Crystal, Symmetry, Functional, Volume per atom [Å^3/atom]
Sc2O2Se, P63/mmc, r2SCAN, 14.3